Calculated properties

Crystal	Symmetry	Case	Theory	Result
AlBN₂	Imm2	substitutional zinc on the boron site (site 1 of 3), 12.5% Zn-doped	HSE06+D3(BJ)	computed electronic gap between occupied and empty levels 0.000 eV
KH3Cu2P2O8F2	C2/m	-	r²SCANh	computed electronic gap between occupied and empty levels 2.873 eV; highest spin magnetic moment among all atomic sites 0.784 μB